Computed values

compound & symmetry & system & functional & remark & result \\
\hline
gaseous BBr3(NHMe2) & - & name: tribromo(dimethylamine)boron & PBE0-D3(BJ)//ωB97X-D3(BJ) & not checked against measurements & vertical IE 9.04 eV; adiabatic ionization potential 8.77 eV; adiabatic electron affinity (AEA) with the anion as a loose complex of fragments 0.54 eV; vertical photodetachment energy of the anion (loosely associated fragments) 3.13 eV \\
non-crystalline HfO$_{2}$ carrying 6.7 fluorine atoms per nm² of surface & - & C atom (bonded to 3 H and In, and to Hf of the surface) of intact adsorbed InMe3, adsorbed at an areal density of 0.84/nm² & PBEsol ΔSCF on r2SCAN+rVV10 geometries & not checked against measurements; one small patch, and a learned potential made the glass; the surface is metastable, as it has a lower form & ΔBE(C 1s) vs. C bonded to 3 H and In in InMe3(g) -0.20 eV \\
MoN & Pnma & Ta solute, chemical potentials bounded by the elemental phases or spontaneous vacancy formation, competing compounds not considered & DFT-r2SCAN & not checked against measurements; the perfect host can distort, which makes this less sure; this route is in doubt & equilibrium interstitial diffusion activation energy Q in the Mo-rich limit, measured from its lowest-energy site 10.68 eV; equilibrium interstitial diffusion activation energy Q in the N-rich limit, measured from its lowest-energy site 11.70 eV \\
HfSiO$_{4}$ & I4$_{1}$/amd & Ce substitutional on Hf & DD-RSH-CAM & less sure for a partly filled d or f shell; not checked against measurements & trap level E$_{t}$ − E$_{v}$ (0/-1) 4.98 eV; trap depth E$_{c}$ − E$_{t}$ (0/-1) 3.91 eV \\
(100) surface of β-ZrF$_{4}$ with one ZrF$_{4}$ unit added & - & reaction ZrBr2* + 2 F* → ZrF2Br2(g) at the added Zr atom (originally bonded to 6 F), periodic surface cell, 1.54 nm² in area & ωB97M-V//r2SCAN+rVV10 & not checked against measurements & etch product desorption energy 1.94 eV \\
the reaction Ru(cymene)(tmm)* → Ru(cymene)* + tmm* on Ru(0001) precovered with 7.5 CO per nm² & - & 1.59 nm² cell, cymene: p-cymene, tmm: trimethylenemethane & harmonic transition-state theory on RPBE//rev-vdW-DF2 & the path may rise further; only an estimate, as no saddle converged; may be too fast, as any rise to the separated fragments isn't counted; the reactant is unbound in this method, so this means little & log10(k$_{f}$/s⁻¹) at 200 °C -6.5; log10(k$_{f}$/s⁻¹) at 300 °C -3.2; log10(k$_{f}$/s⁻¹) at 400 °C -1.0 \\
the aqueous cleavage of the Si-H bond of SiH-H on an edge of a ten-atom cage cut from silicon and capped with H, as on a (100) face (a cluster model of silicon) by water (helped by NH3) & - & 3 further explicit waters, etchant at 1 mol/L, associative path & ωB97M-V/C-PCM//B3LYP-D4 & this method missed its lab check & activation free energy at 25 °C (largest rise from the reactants or any earlier minimum) 100.9 kJ/mol; log10(k$_{Eyring}$/s⁻¹) per bond at 25 °C with 1 mol/L etchant -4.9 \\
amorphous In-Ga-O with In:Ga = 2:1 & - & In atom (with a share of the trapped electrons; neighbours O at 2.17, 2.21, 2.26, 2.32 and 2.36 Å; nearest metal In at 2.87 Å; 2.81 Å from the defect) at interstitial H (charge -1; as a hydroxyl; nearest metals Ga at 2.4 Å, In at 2.5 Å, In at 2.7 Å, In at 2.7 Å and In at 2.8 Å) & DFT-r2SCAN & such values missed their lab check, which had only other elements; a learned potential made the glass; metals trap two of the electrons, and in HSE06 such forms are almost never as stable as charge +1 & ¹¹⁵In quadrupolar coupling constant C_Q -187 MHz; quadrupolar asymmetry parameter η$_{Q}$ 0.78 \\
a Si dangling bond (backed by three Si) with added H near the interface of HfO2/SiO2 on Si(001) & - & 0.6 Å into the Si from interface 1, the upper (001) face of Si against SiO2 & HISS & one site in one model; shallow levels aren't counted; a lower structure may be missing & charge state stable for all Fermi levels in the Si band gap 0.00 e \\
amorphous In-Ga-O with In:Ga = 1:2 & - & Ga atom (neighbours O at 1.92, 1.94, 2.00 and 2.01 Å; H at 1.56 Å; nearest metal Ga at 2.89 Å; 1.56 Å from the defect) at interstitial H (charge -1; as H on metal; nearest metals Ga at 1.6 Å, In at 2.5 Å, Ga at 2.7 Å, Ga at 2.8 Å and In at 3.5 Å) & DFT-r2SCAN & such values missed their lab check; a learned potential made the glass; usually not the lowest form at this charge; includes a lasting rearrangement of the glass & NQCC C_Q for Ga-71 -13.2 MHz; quadrupolar asymmetry parameter η$_{Q}$ 0.60 \\
Ni$_{2}$Si & Pnma & vacancy-mediated migration of K, substitutional on the Ni site, paired with a Ni vacancy, b < a < c setting, chemical potentials limited by the elemental phases or spontaneous vacancy formation, competing compounds neglected & PBEsol on r2SCAN geometries & the same calculation in r2SCAN missed its lab check; an upper bound; diffusion in real samples may be far faster & activation energy for diffusion including vacancy formation in the nickel-rich limit 2.33 eV; activation energy for diffusion including vacancy formation in the silicon-rich limit 1.40 eV \\
the aqueous cleavage of the B-N bond of B(NH2)2-NHB(NH2)2 (a cluster model of boron nitride) by water & - & 3 further explicit waters, in pure water, associative path & r2SCAN-D4/SMD//B3LYP-D4 & this method missed its lab check; in ωB97M-V/SMD it lies below a neighboring minimum, so is no barrier from that side & ΔG of TS2 vs. separated reactants (H transfer, 25 °C) 27.8 kJ/mol; TS3 free energy referenced to the free reactants (H transfer, 25 °C) 29.2 kJ/mol \\